Calculated properties

r2SCAN predicts that Au5BO4 in C2 has a total magnetic moment per atom of 0.00 μB/atom.
r2SCAN predicts that a Na2CdZnBr4(301) slab in I-42m, No. 121 has a surface energy of 0.06 J m-2.
r2SCAN predicts that Tc2ZnSi3 in P4/nmm has a total magnetic moment per atom of 0.00 μB/atom.
r2SCAN gives MnNi3 in I4/mmm, No. 139 an E_form of -0.13 eV atom⁻¹.